Computed values

a-SiO2 with 4.1 OH/nm², reaction O-H* + O-VO(OiPr)2* → (O)2VO(OiPr)* + iPrOH (later ligand exchange; following O-H* + VO(OiPr)3 → O-VO(OiPr)2* + iPrOH; the grafted V is bonded to one O of the surface), 1.45 nm² surface cell by transition-state theory on RPBE//r²SCAN+rVV10 (remark: r2SCAN+rVV10 missed its lab check on barriers; one patch of a glass that a learned potential made) -> common logarithm of the reaction rate constant over the barrier (s⁻¹) at T = 100 °C 1.4, common logarithm of the reaction rate constant over the barrier (s⁻¹) at T = 200 °C 3.7, common logarithm of the reaction rate constant over the barrier (s⁻¹) at T = 300 °C 5.1, common logarithm of the reaction rate constant over the barrier (s⁻¹) at T = 400 °C 6.1